DFT results

formula & space group & method & remark & result & measured \\
\hline
CsS$_{4}$Sb$_{2}$ & P$\bar{1}$, triclinic & r2SCAN+rVV10 & - & hole mass (at 18° from [110]) 0.91 m_e; hole mass (at 13° from [1−1−1]) 1.1 m_e; hole mass (at 7° from [1−11]) 2.7 m_e & - \\
Au$_{7}$Zn$_{3}$ & C2/m, monoclinic & r²SCAN & - & nearest neighbours (Au–Zn) 2.67 Å & - \\
VMoF6 & R-3 & r2SCAN+U & - & bulk over shear modulus 1.08; longitudinal sound speed 4.08 km/s; transverse sound speed 2.63 km/s; mean sound speed 2.88 km/s; Debye temperature 363 K; minimum lattice thermal conductivity 0.93 W/(m K) & - \\
beta-O$_{7}$V$_{2}$Zn$_{2}$ & C2/m, monoclinic & r²SCAN & elastically unstable & elastic constant (C11) 108 GPa; elastic constant (C12) 93.3 GPa; elastic constant (C13) 98.9 GPa; elastic constant (C22) 174 GPa; elastic constant (C23) 114 GPa; elastic constant (C33) 212 GPa & - \\
Au$_{2}$KRbTe$_{2}$ & P$\bar{3}$m1, trigonal & r2SCAN+rVV10 & - & absorption of a small sphere in water (400 to 700 nm) 6.1 μm²/μm³; absorption of a small sphere in water (700 to 1350 nm) 4.9 μm²/μm³ & - \\
Cl$_{4}$Fe & Cmmm, orthorhombic & HSE & - & theoretical band gap 0.00 eV & - \\
LaPdGa2Ge & Imm2 & r²SCAN & - & permittivity at 633 nm (ε1) 4.0; permittivity at 633 nm (ε2) 22 & - \\
PtS2 & P63mc & r2SCAN+rVV10 & - & shear modulus 30.4 GPa; Young's modulus 76.1 GPa; Poisson ratio 0.25; density 7.43 g/cm³; hydrostatic bulk modulus 32.0 GPa; universal anisotropy index 4.7 & PtS2 (P-3m1): density = 7.66 g/cm³ (298 K) \\
RbAgSe3 & C2/c & r2SCAN+rVV10 & - & mean electron mass 0.33 electron masses & - \\
Ca$_{3}$Pd$_{2}$Pt$_{7}$ & R$\bar{3}$m, rhombohedral & r²SCAN & - & electrons per atom (filled shells, Pd 4d) 9.4; band centre from the Fermi level (filled shells, Pd 4d) -2.62 eV; electrons per atom (filled shells, Pt 5d) 9.1; band centre from the Fermi level (filled shells, Pt 5d) -3.35 eV & - \\
Mg$_{3}$Zr & Pm$\bar{3}$m, cubic & r²SCAN & - & mean Bader basin volume (Mg) 11.5 Å³; mean Bader basin volume (Zr) 53.9 Å³ & - \\
Ag$_{2}$S$_{4}$Tl$_{2}$Zr & C2/m, monoclinic & r²SCAN & - & nearest neighbours (Ag–S) 2.48 Å; nearest neighbours (Zr–S) 2.63 Å; nearest neighbours (Tl–S) 3.20 Å & - \\
Al$_{2}$Cl$_{8}$GaIn & P$\bar{3}$m1, trigonal & r2SCAN+rVV10 & - & electron density of states mass 2.4 m_e; effective density of conduction states at 300 K 9.1e+19 per cm³; distance to the next conduction band 0.21 eV; hole mass 5.5 m_e; hole density of states mass 7.3 m_e; effective density of valence states at 300 K 4.9e+20 per cm³ & - \\
A15 CoV$_{3}$ & - & r²SCAN & - & absorption of a small sphere in water (400 to 700 nm) 9.5 μm²/μm³; absorption of a small sphere in water (700 to 1350 nm) 2.3 μm²/μm³ & - \\
AlCo$_{2}$Y$_{2}$ & Immm, orthorhombic & r²SCAN & - & Curie temperature 553 K; mean field temperature 904 K; Curie Weiss temperature 904 K; magnon bandwidth 783 meV & - \\
Fe$_{6}$In$_{6}$Y & Immm, orthorhombic & r²SCAN & - & states at the Fermi level per eV per atom of its element (Y 4d) 0.69; states at the Fermi level per eV per atom of its element (Fe 3d) 0.82; states at the Fermi level per eV per atom of its element (In 5s) 0.030; states at the Fermi level per eV per atom of its element (In 5p) 0.24 & - \\
ZnZr$_{2}$ & I4/mcm, tetragonal & r²SCAN & - & interband ε2 (0.5 eV) 96; interband ε2 (0.75 eV) 53; interband ε2 (1 eV) 54; interband ε2 (1.25 eV) 46; interband ε2 (1.5 eV) 33; interband ε2 (2 eV) 22 & - \\
As$_{2}$Ba$_{6}$Cl$_{3}$P & C2/m, monoclinic & HSE & - & theoretical band gap 1.72 eV & - \\
AuRh$_{2}$Sc$_{4}$ & R$\bar{3}$m, rhombohedral & r²SCAN & - & reflectance (450 nm) 34 %; reflectance (550 nm) 49 %; reflectance (633 nm) 55 %; reflectance (650 nm) 56 % & - \\
Au$_{7}$Ca$_{2}$Zn & P$\bar{4}$m2, tetragonal & r²SCAN & - & mean Bader charge (Ca) 1.48 e; mean Bader charge (Au) -0.50 e; mean Bader charge (Zn) 0.56 e & - \\
AmI$_{5}$ & Cm, monoclinic & r2SCAN+rVV10 & - & sizes of spin moments (with spin-orbit coupling, Am) 5.94 μB; net spin moment (with spin-orbit coupling) 5.92 μB per formula unit & - \\
Ti8PdSn2 & C2/m & r²SCAN & - & energy of formation -0.31 eV per atom & - \\
PdSr$_{2}$Zn$_{3}$ & Pmm2, orthorhombic & r²SCAN & - & mean Bader charge (Sr) 1.36 e; mean Bader charge (Pd) -1.19 e; mean Bader charge (Zn) -0.51 e & - \\
Ag$_{2}$LaO$_{4}$ & I4$_{1}$/a, tetragonal & r²SCAN & - & mean Bader charge (Ag) 1.02 e; mean Bader charge (La) 2.21 e; mean Bader charge (O) -1.06 e & - \\